Calculated properties

Formula & System & Theory & Remark & Result \\
\hline
a-HfO$_2$ on a-In$_2$O$_3$ & model's 17 In atoms bonded to five O in the amorphous In2O3 in a stack & PBEsol on HSE06 geometries & atoms' shifts narrowly missed their lab check; one small model of the interface & average initial-state In 3d core-level shift relative to the mean binding energy inside the amorphous In$_2$O$_3$ 0.00 eV; minimum In 3d binding energy shift without final-state screening, measured from the average line inside the amorphous In$_2$O$_3$ -0.20 eV; max initial-state ΔE$_B$(In 3d) relative to the average E$_B$ inside the amorphous In$_2$O$_3$ 0.31 eV \\
overlayer of Al$_2$O$_3$ on (001)-oriented InP terminated by indium atoms & model's 3 In atoms bonded to three O and two P in the InP in a stack & PBEsol on HSE06 geometries & atoms' shifts narrowly missed their lab check; one small model of the interface & average initial-state indium 3d core-level binding energy shift with respect to the mean line position within the InP -0.31 eV; lowest value of the initial-state In 3d core-level shift (CLS) with the mean line inside the InP set to zero -0.59 eV; maximum indium 3d binding-energy shift neglecting final-state relaxation, relative to the InP-interior mean -0.13 eV \\